First-principles data

VW₂Si₆ in I4/mmm, (110) surface, film 6.7 angstroms in thickness
functional: optB88-vdW
calculated band gap: 0.0 eV

HfCoAs in Pnma, neutral Co vacancy, 24 atoms per supercell
functional: DFT (r2SCAN)
avg. 1NN radial relaxation around the defect (+ outward, − inward): -0.009 angstrom
maximum host-atom displacement Δr_max: 0.114 angstrom

RbAu₃Si in R3m, (11-20) surface, film 6.8 angstroms in thickness
functional: hybrid DFT (HSE06)
calculated smallest direct gap: 0.920 eV

CsMnInCl₆ in P312
functional: hybrid DFT (HSE06)
calculated band gap: 4.1 eV